| Formula | System | Method | Remark | Total-energy difference E − E(polar) [meV per 4-atom cell] |
|---|---|---|---|---|
| single SnTe sheet adopting the SnS crystal structure | at +2% strain along the zigzag axis with the other axis held, in a form with the polar displacement turned along the zigzag axis, on the polar form's lattice | r²SCAN | not checked against measurements | 20.41 |
| single SnSe sheet adopting the SnS crystal structure | in a form that is relaxed from a start with the two planes slid opposite ways, and the metals close together between the chalcogens, on the polar form's lattice | PBEsol | not checked against measurements; it has no polar well | 325.55 |